Calculated properties

Calculations on InGaAs2 (P-4m2) (on the lattice of InGaSb2) with PBE yield a mean nearest-neighbour distance of 2.755 Å and an average distance from the As site to its 4 nearest neighbors of 2.785 Å.

With PBE, we obtain for GaScO3 (R3c) (+1.6% uniaxial strain along [11-20], other dimensions held) a mean nearest-neighbour distance of 1.987 Å, a minimum distance from O to its nearest neighbors of 1.956 Å and a distance from O to its farthest first-shell neighbor of 2.197 Å.

Calculations on CuBF4 (Cmcm) (keeping the NaBF4 lattice) with PBE yield a mean nearest-neighbour distance of 1.572 Å.

With rev-vdW-DF2, we obtain for Ti2S3Te (P3m1) (on the lattice of Mo2S3Te) a mean nearest-neighbour distance of 2.471 Å and an average distance from the Ti site to its 6 nearest neighbors of 2.514 Å.

With PBEsol, we obtain for MgAu2P (Pnma) (on the lattice of MgNi2P) a mean nearest-neighbour distance of 2.444 Å and an average distance from the Au site to its 11 nearest neighbors of 2.590 Å.

With PBEsol, we obtain for a sheet of ZrSSe a mean nearest-neighbour distance of 2.587 Å, a vertical distance between the top and bottom atoms of 3.025 Å, a unit-cell parameter a of 3.681 Å and an average distance from the Zr site to its 6 nearest neighbors of 2.610 Å.

With PBEsol, we obtain for Pb6SeTe5 (P2/m) (+3% shear deformation between [100] and [001]) a mean nearest-neighbour distance of 3.132 Å, a minimum distance from Se to its nearest neighbors of 3.051 Å and a distance from Se to its farthest first-shell neighbor of 3.127 Å.

With PBE, we obtain for SrCaNCl (R3m) (+3.6% biaxial strain in the (0001) plane, other dimensions held) a mean nearest-neighbour distance of 2.709 Å, a minimum distance from N to its nearest neighbors of 2.560 Å and a distance from N to its farthest first-shell neighbor of 2.641 Å.

With PBE, we obtain for TiIr2Al (P4/mmm) (on the lattice of TiCo2Al) a mean nearest-neighbour distance of 2.525 Å and an average distance from the Ir site to its 8 nearest neighbors of 2.525 Å.

Calculations on TiO2 (I-42d) (keeping the SnO2 lattice) with PBEsol yield a mean nearest-neighbour distance of 1.802 Å and an average distance from the Ti site to its 4 nearest neighbors of 1.802 Å.

Calculations on TaNbN (Cm) (+4.5% (001) biaxial strain, out-of-plane dimension fixed) with PBEsol yield a mean nearest-neighbour distance of 2.201 Å, a minimum distance from Nb to its nearest neighbors of 2.211 Å and a distance from Nb to its farthest first-shell neighbor of 2.219 Å.

With PBEsol, we obtain for Sb2GaAs3 (P3m1) (on the lattice of In2GaAs3) a mean nearest-neighbour distance of 2.711 Å and an average distance from the Sb site to its 4 nearest neighbors of 2.812 Å.

With PBEsol, we obtain for LaYO3 (P-3m1) (+1% biaxial strain in the (10-10) plane, other dimensions held) a mean nearest-neighbour distance of 2.339 Å, a minimum distance from Y to its nearest neighbors of 2.248 Å and a distance from Y to its farthest first-shell neighbor of 2.260 Å.

Calculations on LaCo2BiO6 (R32) (keeping the LaTi2BiO6 lattice) with PBEsol yield a mean nearest-neighbour distance of 2.082 Å and an average distance from the Co site to its 6 nearest neighbors of 2.000 Å.

With PBE, we obtain for Cu2ZnSnS4 (I-42m) (+1.5% uniaxial strain along [001], other dimensions held) a mean nearest-neighbour distance of 2.356 Å, a minimum distance from Zn to its nearest neighbors of 2.388 Å and a distance from Zn to its farthest first-shell neighbor of 2.388 Å.

Calculations on InPN2 (P3m1) (on the lattice of InBN2) with PBEsol yield a mean nearest-neighbour distance of 1.771 Å and an average first-shell bond length around the P site of 1.609 Å.

With PBEsol, we obtain for an isolated sheet of MoSSe (in-plane uniaxial ε = +1%, ⊥ shortest lattice translation) a mean nearest-neighbour distance of 2.435 Å, a vertical distance between the top and bottom atoms of 3.215 Å, a minimum distance from S to its nearest neighbors of 2.397 Å, a distance from S to its farthest first-shell neighbor of 2.405 Å and an in-plane lateral strain of -0.213 %.

Calculations on NbMoO5 (Amm2) (-2.25% (001) biaxial strain, out-of-plane dimension fixed) with PBEsol yield a mean nearest-neighbour distance of 1.862 Å, a minimum distance from Nb to its nearest neighbors of 1.793 Å and a distance from Nb to its farthest first-shell neighbor of 1.976 Å.

With PBE, we obtain for RuIrSi4 (P4/mmm) (+2% (110) biaxial strain, out-of-plane dimension fixed) a mean nearest-neighbour distance of 2.503 Å, a minimum distance from Ru to its nearest neighbors of 2.501 Å and a distance from Ru to its farthest first-shell neighbor of 2.501 Å.

With PBEsol, we obtain for Cu2Ga2S3Se (C2) a mean nearest-neighbour distance of 2.298 Å, a unit-cell parameter a of 11.96 Å, a unit-cell parameter b of 5.370 Å, a cell parameter along the c axis of 5.385 Å and a lattice angle β of the conventional cell of 116.6 degrees.

With PBE+D3(BJ), we obtain for NbSSe (P-6m2) (under uniaxial strain of +1.5% in the [1-100] direction, other dimensions fixed) a mean nearest-neighbour distance of 2.532 Å, a minimum distance from S to its nearest neighbors of 2.480 Å and a distance from S to its farthest first-shell neighbor of 2.489 Å.

Calculations on CaNdV2O5 (P4/mmm) (keeping the BaNdV2O5 lattice) with PBEsol yield a mean nearest-neighbour distance of 2.083 Å and an average distance from the Ca site to its 12 nearest neighbors of 2.765 Å.

With PBEsol, we obtain for HfWTi2Si4 (Pm) (+3% biaxial strain in the (001) plane, other dimensions held) a mean nearest-neighbour distance of 2.542 Å, a minimum distance from Hf to its nearest neighbors of 2.674 Å and a distance from Hf to its farthest first-shell neighbor of 2.832 Å.

Calculations on Pb2SeTe (Pmc2_1) (+3% (100) biaxial strain, out-of-plane dimension fixed) with PBEsol yield a mean nearest-neighbour distance of 2.993 Å, a minimum distance from Te to its nearest neighbors of 3.147 Å and a distance from Te to its farthest first-shell neighbor of 3.406 Å.